Within r²SCAN, the bound vacancy–bromine pair in tantalum metal (#229) (Br coordinated by 11 Ta) is found to have a ħω_min of the three Br normal modes (frozen host) of 7 meV, a Br LVM energy (middle of 3 modes, fixed host) of 10 meV and a ħω_max of the three Br modes (fixed host) of 15 meV.